Simulation summary

RPBE-D3//r²SCAN+rVV10 gives SiHCl3 adsorbed on amorphous SiO2 with 4.1 OH per nm² (coverage 0.69 per nm², intact) (remark: the same calculation in r2SCAN+rVV10 missed its lab check; one small patch, and a learned potential made the glass; the surface is metastable, as it has a lower form) an adsorption energy (negative if bound) of -0.59 eV.